First-principles data

| formula | space group | case | theory | result |
|---|---|---|---|---|
| B₆CLi | Amm2, no. 38 | Be incorporated on the Li sublattice, 1 in 8 | r2SCAN | lattice constant a 4.706 Å; b-axis length 8.922 Å; lattice parameter c 5.630 Å; average distance from the dopant site to its 12 nearest neighbors 2.343 Å; relative variation of the volume per atom -0.558 % |
| CuPd₅Se₈ | I4̄m2, no. 119 | - | r2SCAN | lattice constant a 7.429 Å; lattice parameter c 10.51 Å |
| Au₄In₃Sn₃ | P3m1, no. 156 | - | r2SCAN | lattice constant a 4.530 Å; lattice parameter c 13.30 Å |
| ordered Ge₁.₅Si₃.₅C | P3m1, no. 156 | Sb incorporated on the Ge sublattice (next to 1 Ge and 3 Si), 1 in 12 | r2SCAN | lattice constant a 3.658 Å; lattice parameter c 18.22 Å; average distance from the dopant site to its 4 nearest neighbors 2.521 Å; relative variation of the volume per atom 1.437 % |
| KVN2 | I41/amd | - | HSE06 | lattice constant a 5.782 Å; lattice parameter c 8.172 Å; theoretical density 2.870 g/cc; average nearest-neighbor distance 2.175 Å; mean nearest-neighbour (NN) distance of potassium for a coordination number of 20 3.450 Å |
| NbPd₅Si | Cmmm, no. 65 | - | r2SCAN | lattice constant a 5.573 Å; b-axis length 5.579 Å; lattice parameter c 6.880 Å; theoretical density 10.14 g/cc; average nearest-neighbor distance 2.545 Å; mean nearest-neighbour (NN) distance of niobium for a coordination number of 12 2.795 Å |
| CHf₂N₃Zr₂ | P3m1, no. 156 | - | r2SCAN | lattice constant a 3.184 Å; lattice parameter c 10.97 Å |
| AsPd₈Zn₂ | Immm, no. 71 | - | r2SCAN | lattice constant a 4.406 Å; b-axis length 5.683 Å; lattice parameter c 13.27 Å |
| ordered GaTe₀.₅Se₀.₁₂₅S₀.₃₇₅ | Pm, no. 6 | - | r2SCAN+D3(BJ) | lattice constant a 6.655 Å; b-axis length 3.862 Å; lattice parameter c 16.50 Å |
| CN₂VW₂ | P6̄m2, no. 187 | - | r2SCAN | lattice constant a 2.854 Å; lattice parameter c 8.287 Å |
| AlO₆Pb₂Ta | Fm3̄m, no. 225 | Sc incorporated on the Al sublattice, 1 in 4 | PBEsol | lattice constant a 7.908 Å; average distance from the dopant site to its 6 nearest neighbors 2.044 Å; relative variation of the volume per atom 3.098 % |
| LaIrCoSi2 | I-4m2 | Mn substituting for Co, 1 in 5 | r2SCAN | lattice constant a 4.064 Å; lattice parameter c 10.28 Å; average distance from the dopant site to its 4 nearest neighbors 2.336 Å; relative variation of the volume per atom 0.258 % |
| CN₅Nb₄Ti₂ | P1, no. 1 | B incorporated on the N sublattice (site 1 of 5), 1 in 15 | r2SCAN | lattice constant a 4.375 Å; b-axis length 5.379 Å; lattice parameter c 6.202 Å; average distance from the dopant site to its 6 nearest neighbors 2.173 Å; relative variation of the volume per atom 0.801 % |
| AgF₆SnTl | P312, no. 149 | - | r2SCAN | lattice constant a 6.071 Å; lattice parameter c 5.353 Å |
| CTi₂ | P3̄m1, no. 164 | - | r2SCAN | lattice constant a 3.059 Å; lattice parameter c 4.915 Å |
| ordered K₀.₅Na₀.₅SnCl₃ | R3, no. 146 | - | r2SCAN | lattice constant a 7.694 Å; lattice parameter c 18.90 Å |